DFT results

* trirutile CuTa$_2$O$_6$, (110) slab: r²SCAN+U+rVV10 E$_{surf}$ 1.26 J/m2
* triclinic LiY$_9$W$_4$O$_{24}$ (P$\bar{1}$, no. 2), (001) slab: r²SCAN E$_{surf}$ 1.19 J/m2